Formula & Space group & Case & Theory & Remark & Optical reflectivity at a wavelength of 589 nm [%] & RI at 589 nm & k at 589 nm & RI at 193 nm & k at 193 nm \\
\hline
Mo₄W₂Si₃ & C2 & - & DFT (r2SCAN) & - & 52.79 & 4.738 & 2.688 & 1.401 & 2.614 \\
CaCuPtO₄ & Imma & Sb substituting for Cu, site fraction 1/4 & DFT (PBEsol) & doubtful: the moment doesn't fit the electron count, so bands are partly filled on this k-mesh & 21.53 & 2.648 & 0.436 & 1.985 & 1.835 \\
Ge₃Si₂C & Cm & - & N12 & - & 39.51 & 4.340 & 0.430 & 1.123 & 2.861 \\
CeNi₂Ge₂ & I4/mmm & - & SCAN+rVV10 & - & 44.90 & 2.209 & 2.395 & 1.840 & 2.341 \\